DFT results

Calculations on RbTaBr6 (R-3) with r2SCAN+rVV10 yield a bulk modulus of 15 GPa. With r2SCAN+rVV10, we obtain for Sr3MnTe4 (R-3m, No. 166) a bulk modulus of 41 GPa. Calculations on Fe2Sc3B3O12 (Ia-3d, No. 230) with r2SCAN+U yield a bulk modulus of 230 GPa. Calculations on CaSi2CN2 (Cmc21, No. 36) with DFT-r2SCAN yield a bulk modulus of 199 GPa. Calculations on SrEuCo4P4 (P4/mmm, No. 123) with DFT-r2SCAN yield a bulk modulus of 88 GPa. With r2SCAN+U, we obtain for MnAlSiO5 (Pnnm, No. 58) a bulk modulus of 135 GPa. Calculations on VPt3 (P63/mmc, No. 194) (nonmagnetic calculation) with DFT-PBE yield a bulk modulus of 248 GPa. Calculations on Gd2HfOs6 (R-3m, No. 166) with DFT-r2SCAN yield a bulk modulus of 238 GPa. Calculations on VMo4GeB2 (I4/mcm, No. 140) with DFT-r2SCAN yield a bulk modulus of 267 GPa. With DFT-r2SCAN, we obtain for AuVS2 (R-3m, No. 166) a bulk modulus of 76 GPa. Calculations on MgSn(CO3)2 (R-3) with DFT-r2SCAN yield a bulk modulus of 92 GPa. Calculations on Cr6GeSe (Pm-3) with DFT-PBE yield a bulk modulus of 224 GPa. With DFT-r2SCAN, we obtain for Ti3Re3Ge2Si (P-62m, No. 189) a bulk modulus of 228 GPa. With DFT-r2SCAN, we obtain for ScCoSi3 (Cmmm, No. 65) a bulk modulus of 139 GPa. With DFT-r2SCAN, we obtain for KPt2Au3 (P6/mmm, No. 191) a bulk modulus of 101 GPa. Calculations on KMn5O10 (P21/c) with r2SCAN+U yield a bulk modulus of 36 GPa. With DFT-r2SCAN, we obtain for TlLaHf2S6 (C2/m, No. 12) a bulk modulus of 27 GPa. With DFT-r2SCAN, we obtain for Sc3CuAu2In3 (P-62m) a bulk modulus of 102 GPa. Calculations on Ti2Ta4Ni2Si (I4/mcm, No. 140) with DFT-r2SCAN yield a bulk modulus of 203 GPa. Calculations on Pd2Au7In3 (P4/mmm) with DFT-r2SCAN yield a bulk modulus of 135 GPa. Calculations on Ti3ZnC2 (P63/mmc) with DFT-r2SCAN yield a bulk modulus of 155 GPa. Calculations on LaZnPO (P4/nmm, No. 129) with r2SCAN+rVV10 yield a bulk modulus of 83 GPa. With r2SCAN+rVV10, we obtain for Rb2CaTa2O7 (I4/mmm, No. 139) a bulk modulus of 107 GPa. Calculations on Na2Cr2CP2 (I4/mmm, No. 139) with r2SCAN+rVV10 yield a bulk modulus of 76 GPa. Calculations on In2Po2Te (Cc, No. 9) with r2SCAN+rVV10 yield a bulk modulus of 24 GPa. With DFT-r2SCAN, we obtain for KTaF6 (Fm-3m, No. 225) a bulk modulus of 16 GPa. With DFT-r2SCAN, we obtain for RbLa(CO3)2 (R-3m, No. 166) a bulk modulus of 34 GPa. Calculations on tetragonal TaRu with DFT-PBE yield a bulk modulus of 254 GPa. With DFT-r2SCAN, we obtain for EuPdBi (P63mc) a bulk modulus of 60 GPa. With DFT-r2SCAN, we obtain for hexagonal NiSe a bulk modulus of 96 GPa. With DFT-r2SCAN, we obtain for Lu2ThS4 (P2/m, No. 10) a bulk modulus of 77 GPa. With DFT-r2SCAN, we obtain for Ce3PbB (Pm-3m, No. 221) a bulk modulus of 26 GPa.